Task: estimate the DFT (PBEsol) result for a substitutional Nb impurity at the La site in orthorhombic TaLaO4 (1 out of 4) (remark: doubtful: differences from other cells or methods may come from unequal k-meshes, smearings or other settings).
Answer: largest spin moment on one atom 0.599 μB

Task: estimate the HSE12 result for the (11-20) MnAgSe2 surface [P-3m1, no. 164] (5.6 Å thick).
Answer: largest spin moment on one atom 4.433 μB